C14H14CdN6O3S2 in C2/c / r2SCAN+rVV10 / closest C–S contact distance: 1.63 Å / closest Cd–N contact distance: 2.31 Å
YPt3Zn2 in P63/mmc / r2SCAN meta-GGA / closest Pt–Zn contact distance: 2.59 Å / closest Y–Pt contact distance: 2.92 Å
LuTa3O9 in Pnma / r2SCAN meta-GGA / closest Ta–O contact distance: 1.92 Å / closest Lu–O contact distance: 2.31 Å
Ca2FeCrO5 in Pnma / r2SCAN+U / closest Fe–O contact distance: 1.86 Å / closest Cr–O contact distance: 1.96 Å / closest Ca–O contact distance: 2.32 Å
V2WPd in Cmmm / r2SCAN meta-GGA / closest V–Pd contact distance: 2.64 Å / first-neighbor distance r(W–W): 2.66 Å
Sr5CaBr12 in C2/m / r2SCAN+rVV10 / closest Ca–Br contact distance: 2.92 Å / closest Sr–Br contact distance: 3.03 Å
Cs2ThBr2Cl4 in C2/m / r2SCAN+rVV10 / closest Th–Cl contact distance: 2.68 Å / closest Th–Br contact distance: 2.85 Å / closest Cs–Cl contact distance: 3.65 Å
LiPb2GaCl6 in R3 / r2SCAN+rVV10 / closest Li–Cl contact distance: 2.53 Å / closest Ga–Cl contact distance: 2.82 Å / closest Pb–Cl contact distance: 2.89 Å
HfH2Se in R3m / r2SCAN meta-GGA / closest Hf–H contact distance: 2.03 Å / first-neighbor distance r(H–H): 2.06 Å / closest H–Se contact distance: 2.55 Å
LaRhGeN in P4/nmm / r2SCAN meta-GGA / closest Ge–N contact distance: 1.90 Å / closest La–N contact distance: 2.36 Å / closest Rh–Ge contact distance: 2.41 Å
TiGa2Al in I4/mmm / r2SCAN meta-GGA / first-neighbor distance r(Ga–Ga): 2.68 Å / closest Ti–Al contact distance: 2.68 Å
CaAuScTe3 in Cmcm / r2SCAN+rVV10 / closest Au–Te contact distance: 2.70 Å / closest Sc–Te contact distance: 2.95 Å / closest Ca–Te contact distance: 3.27 Å
KAgCu2Cl4 in I222 / r2SCAN+rVV10 / closest Cu–Cl contact distance: 2.14 Å / closest Ag–Cl contact distance: 2.61 Å / closest K–Cl contact distance: 3.19 Å
Ag3RuBr6Cl2 in C2/m / r2SCAN+rVV10 / closest Ru–Br contact distance: 2.48 Å / closest Ag–Cl contact distance: 2.53 Å
SrIrPdGaSn in P4/nmm / r2SCAN meta-GGA / closest Ir–Ga contact distance: 2.50 Å / closest Pd–Ga contact distance: 2.59 Å / closest Pd–Sn contact distance: 2.72 Å / closest Sr–Ir contact distance: 3.27 Å
Ca4Zn3In in I4/mmm / r2SCAN meta-GGA / closest Ca–Zn contact distance: 3.18 Å / closest Ca–In contact distance: 3.24 Å
HfZrZn2Ga in Amm2 / r2SCAN meta-GGA / first-neighbor distance r(Zn–Zn): 2.48 Å / closest Zn–Ga contact distance: 2.61 Å / closest Hf–Zn contact distance: 2.84 Å / closest Zr–Zn contact distance: 2.85 Å
HoIrF7 in P21 / r2SCAN meta-GGA / closest Ir–F contact distance: 1.92 Å / closest Ho–F contact distance: 2.13 Å
BaLa2Mn6Si6 in I4/mmm / r2SCAN meta-GGA / first-neighbor distance r(Si–Si): 2.46 Å / closest Mn–Si contact distance: 2.49 Å / closest La–Si contact distance: 3.22 Å / closest Ba–Si contact distance: 3.42 Å
CeNdH2Br4 in P-6m2 / r2SCAN+rVV10 / closest Ce–H contact distance: 2.31 Å / closest Nd–H contact distance: 2.31 Å / closest Nd–Br contact distance: 3.02 Å / closest Ce–Br contact distance: 3.03 Å
MnCo3 in I4/mmm / r2SCAN meta-GGA / first-neighbor distance r(Co–Co): 2.53 Å / closest Mn–Co contact distance: 2.53 Å
Rb2PaIr3O12 in R-3m / r2SCAN meta-GGA / closest Ir–O contact distance: 1.90 Å / closest Pa–O contact distance: 2.15 Å / closest Rb–O contact distance: 3.21 Å
Ba2DyUO6 in I4/m / r2SCAN+U / closest U–O contact distance: 2.16 Å / closest Dy–O contact distance: 2.25 Å / closest Ba–O contact distance: 2.79 Å
CoIrGe4 in P4/mmm / r2SCAN meta-GGA / closest Co–Ge contact distance: 2.43 Å / closest Ir–Ge contact distance: 2.56 Å